Simulation summary

* bare W(110) slab, dicarbonyl(methylcyclopentadienyl)(nitrosyl)molybdenum adsorbed on a full inhibitor layer of acetic acid (bound by AcOH → C2H3O2* + ½ H2; 7.4 per nm²), less one molecule per cell,, 1.48 nm² supercell: rev-vdW-DF2//r²SCAN+rVV10 (remark: not checked against measurements) molecular adsorption energy (negative if bound) -0.42 eV
* a-SiO2 slab with 4.1 surface OH per nm², (2,4-dimethylpentadienyl)(ethylcyclopentadienyl)ruthenium adsorbed on a full inhibitor layer of bis(dimethylamino)dimethylsilane (bound by SiMe2(NMe2)2 + H* → SiC4H12N* + C2H7N; 2.1 per nm²), 1.45 nm² supercell: optB88-vdW//r²SCAN+rVV10 (remark: not checked against measurements; one patch of a glass that a learned potential made; the slab has a lower form) molecular adsorption energy (negative if bound) -1.11 eV
* a-Al2O3 slab with 7.2 surface OH per nm², HCOOH adsorbed, 1.11 nm² supercell: r²SCAN+rVV10 (remark: not checked against measurements; includes a surface proton's move; one patch of a glass that a learned potential made; the slab has a lower form) molecular adsorption energy (negative if bound) -1.32 eV
* bare Mo(110), aniline adsorbed, 1.12 nm² cell: rev-vdW-DF2//r²SCAN+rVV10 (remark: this method missed its lab check on desorption) molecular adsorption energy (negative if bound) -3.16 eV
* a-HfO2 slab with 6.7 surface OH per nm², (benzene)(1,3-cyclohexadiene)ruthenium adsorbed, 1.19 nm² supercell: optB88-vdW//r²SCAN+rVV10 (remark: not checked against measurements; one patch of a glass that a learned potential made) molecular adsorption energy (negative if bound) -1.34 eV
* bare Cu(111) slab, tetrakis(dimethylamido)hafnium adsorbed on a full inhibitor layer of trichloro(propyl)silane (bound by Si(nPr)Cl3 → SiC3H7Cl2* + Cl*; 2.0 per nm²), 1.48 nm² supercell: r²SCAN+rVV10 (remark: not checked against measurements) molecular adsorption energy (negative if bound) -0.74 eV
* non-crystalline Si3N4 with 4.3 surface NH2 and 4.3 surface NH per square nanometer, Si3H8 adsorbed, 1.16 nm² supercell: ωB97M-V//r²SCAN+rVV10 (remark: not checked against measurements; one patch of a glass that a learned potential made; the slab has a lower form) molecular adsorption energy (negative if bound) -0.70 eV
* pristine (100) surface of TiN, tricarbonyl(1,3-cyclohexadiene)ruthenium adsorbed on a full inhibitor layer of acetylacetone (enol) (bound by Hacac → C5H7O2* + ½ H2; 3.4 per nm²), 1.78 nm² supercell: optB88-vdW//r²SCAN+rVV10 (remark: not checked against measurements; its electronic state is in doubt) molecular adsorption energy (negative if bound) -0.68 eV
* AlN(0001) with 0.75 ML NH2 + 0.25 ML NH3 on the surface Al atoms, trichloro(cyclopentadienyl)hafnium adsorbed, 1.00 nm² supercell: rev-vdW-DF2//r²SCAN+rVV10 (remark: not checked against measurements; the polar slab has an unscreened field) molecular adsorption energy (negative if bound) -0.56 eV
* bare Ru(0001), MoO2Cl2 adsorbed on a full inhibitor layer of aniline (bound by aniline → C6H6N* + ½ H2; 1.9 per nm²), 1.57 nm² cell: optB88-vdW//r²SCAN+rVV10 (remark: not checked against measurements) molecular adsorption energy (negative if bound) -2.75 eV
* bare Co(0001), MoCl5 adsorbed, 0.84 nm² cell: optB88-vdW//r²SCAN+rVV10 (remark: not checked against measurements; the adsorbed molecule has a nearly broken bond) molecular adsorption energy (negative if bound) -3.90 eV
* a-TiO2 slab with 4.1 surface OH per nm², tetrakis(dimethylamido)titanium adsorbed on a full inhibitor layer of aniline (bound by aniline + OH* → C6H6N* + H2O; 2.7 per nm²), less one molecule per cell,, 1.46 nm² supercell: rev-vdW-DF2//r²SCAN+rVV10 (remark: not checked against measurements; one patch of a glass that a learned potential made) molecular adsorption energy (negative if bound) -1.23 eV